Simulation summary

DFT-r2SCAN run on hexagonal Ti5Sb (P-62m) finished: electronic DOS at the Fermi energy = 1.00 per eV per atom
r2SCAN+rVV10 run on rhombohedral PuU3Cs4S8 (R-3m) finished: electronic DOS at the Fermi energy = 0.18 per eV per atom
DFT-r2SCAN run on monoclinic LaCF (C2/m) finished: electronic DOS at the Fermi energy = 0.26 per eV per atom
DFT-r2SCAN run on monoclinic GaIn2Mg6 (C2/m) finished: electronic DOS at the Fermi energy = 0.39 per eV per atom
DFT-r2SCAN run on tetragonal AlCuLaGe2 (I-4m2) finished: electronic DOS at the Fermi energy = 0.39 per eV per atom
DFT-r2SCAN run on orthorhombic Pd2Ru3Nb3 (Pmmm) finished: electronic DOS at the Fermi energy = 0.78 per eV per atom
DFT-r2SCAN run on hexagonal Al2Rh3Sr (P6/mmm) finished: electronic DOS at the Fermi energy = 0.43 per eV per atom
DFT-r2SCAN run on tetragonal Al9Hf2Sc (P4/mmm) finished: electronic DOS at the Fermi energy = 0.33 per eV per atom